Computed values

formula  case  theory  remark  diffusion barrier [eV]
one additional B atom incorporated in an amorphous WN matrix  single-cell result, rate-determining transition state of the easiest path percolating through the periodic cell, local environment N 1.46, W 2.07, W 2.15, W 2.39 Å, without zero-point energy  PBEsol on rescaled r²SCAN geometries  not checked against measurements; a most stable site has a host atom moved to another place, and a lower one may have been missed; an unconverged hop may be higher; for H in metallic glasses such barriers are mostly above the measured ones; a learned potential made the glass  3.55
one additional O atom incorporated in an amorphous Ti42Si8N50 matrix  zero-point energy omitted, average of the model structures  PBEsol on rescaled r²SCAN geometries  not checked against measurements; the glass itself settled at a site, which makes this unsure; a saddle's energy may be too low, if the glass itself settled; a most stable site has a host atom moved to another place, and a lower one may have been missed; for H in metallic glasses such barriers are mostly above the measured ones; a learned potential made the glass  2.79